r2SCAN+U, harmonic run on LiTi(HAsO4)(AsO4) (Pc), element: O finished: r2SCAN+U rms vibrational amplitude of O per Cartesian direction at 298 K = 0.111 Å
harmonic phonons (r2SCAN+U, with PBEsol+U's Born charges) run on Al2Mn3O12Si3 garnet finished: r2SCAN+U rms vibrational amplitude of O per Cartesian direction at 298 K = 0.07 Å, O phonon band center from r2SCAN+U = 512 cm⁻¹